Computed values

AsSeF (space group P21/m) by r2SCAN+D3(BJ) -> ⟨d⟩ from the F site to its 3 NNs 2.443 Å